Computed values

## SbPS₄ (space group C222₁), (110) slab, film 5.4 angstroms in thickness
SCAN results
remark: doubtful: it includes the strain energy of another functional's geometry
specific surface energy: 0.03 J/m2

## AlCu₂Ni₃ (space group P-3m1), (0001) slab, film 6.2 angstroms in thickness
GGA-PBEsol results
specific surface energy: 2.19 J/m2

## CuNiRu₂ (space group P4/mmm), (110) slab, film 5.4 angstroms in thickness
r2SCAN+rVV10 results
specific surface energy: 2.97 J/m2

## Ga₅NP₄ (space group Imm2), (100) slab, film 3.7 angstroms in thickness
GGA-PBEsol results
specific surface energy: 0.65 J/m2

## Cu2SiS3 (space group Cmc21), (100) surface, 10.8 Å film
mBEEF results
remark: doubtful: it includes the strain energy of another functional's geometry
specific surface energy: 0.14 J/m2

## RhTi (space group Cmcm), (010) slab, film 9.3 angstroms in thickness
GGA-PBEsol results
specific surface energy: 1.88 J/m2

## IrRh4 (space group I4/m), (110) surface, 4.2 Å film
HSE results
remark: doubtful: it includes the strain energy of another functional's geometry
specific surface energy: 2.81 J/m2

## NbTe₄ (space group P4/mcc), (100) slab, film 13.0 angstroms in thickness
MACE-MPA-0 (machine-learned potential) results
specific surface energy: 0.12 J/m2

## Ti₂ZrHf₆ (space group P6/mmm), (11-20) slab, film 9.7 angstroms in thickness
optB88-vdW results
remark: doubtful: it includes the strain energy of another functional's geometry
specific surface energy: 1.87 J/m2

## In₅Ag (space group Cmmm), (010) slab, film 19.6 angstroms in thickness
GGA-PBEsol results
specific surface energy: 0.41 J/m2

## Bi₂Zr₆Mg (space group P-62m), (10-10) slab, film 13.5 angstroms in thickness
r2SCAN+SOC results
remark: doubtful: it includes the strain energy of another functional's geometry
specific surface energy: 1.40 J/m2

## Co₅Si (space group P4/mmm), (110) slab, film 9.1 angstroms in thickness
PET-OMat-S (machine-learned potential) results
specific surface energy: 2.14 J/m2